Calculated properties

Ca3Pd2 (R-3); r2SCAN meta-GGA; net moment 0.0 μB/atom
NdMnSbO (P4/nmm); r2SCAN meta-GGA; volume 21 Å³/atom
Ca5HO4 (I4/m); r2SCAN+rVV10; volume 14 Å³/atom
PbTi2SnO6 (C2/m), (10-1)-oriented surface; r2SCAN+rVV10; ionization energy 5.5 eV
KBaFe2O6 (R-3m); r2SCAN meta-GGA; volume 13 Å³/atom
Li2SnS3 (Imm2); r2SCAN+rVV10; energy of formation -1.0 eV/atom
K2Zn(SO3)2 (R-3m); r2SCAN meta-GGA; energy of formation -1.6 eV/atom
BiIO6 (R3); optB86b-vdW; density 5.90 g/cm³; energy above competing phases 307 meV/atom